Calculated properties

Compound, Symmetry, System, Method, Remark, Result
ZrB2, P6/mmm, Re migration by the interstitial mechanism, DFT-r2SCAN, not checked against measurements; may not be converged with the cell's size, "solution energy at the highest saddle point, relative to bulk Re 13.73 eV"
Zr, P63/mmc, Fe migration by the interstitial mechanism, PBEsol on r2SCAN geometries, not checked against measurements, "solution energy at the highest saddle point, relative to bulk Fe 1.16 eV"